{"compound": "carbon dioxide", "space_group": "P42/mnm, tetragonal", "system": "at 2 GPa", "method": "LDA", "lowest zone-centre optic mode frequency (negative when imaginary) [cm^-1]": 149.6}
{"compound": "Nb2Pt7", "space_group": "C2/m, monoclinic", "method": "PET-OMat-S (machine-learned potential)", "lowest zone-centre optic mode frequency (negative when imaginary) [cm^-1]": -87.27}
{"compound": "In2Al5P5As2", "space_group": "R3m, rhombohedral", "method": "MACE-MPA-0 (machine-learned potential)", "lowest zone-centre optic mode frequency (negative when imaginary) [cm^-1]": 38.83}
{"compound": "anatase-type tin dioxide", "method": "GGA-PBEsol", "lowest zone-centre optic mode frequency (negative when imaginary) [cm^-1]": 145.9, "one-third of the trace of the high-frequency dielectric tensor": 4.189, "static refractive index n(0) averaged over directions": 2.047, "experiment": "SnO2 (rutile, P42/mnm): electronic permittivity = 3.92 (low temperature); SnO2 (tetragonal, P42/mnm): refractive index = 1.996 (at 589 nm)"}